Calculated properties

YFe2P2 (I4/mmm, no. 139) was studied in r²SCAN, where its mean Bader charge on yttrium atoms equals 1.72 e, its mean Bader charge on iron atoms equals 0.10 e and its mean Bader charge on phosphorus atoms equals -0.96 e.